Calculated properties

* LuScO3 (space group #161): DFT-r2SCAN energy relative to the R32 ordering -16.48 meV atom⁻¹
* GaAlO3 (space group R3c): DFT (LDA) (remark: doubtful: it includes the strain energy of another functional's geometry) energy relative to the R32 ordering -8.460 meV atom⁻¹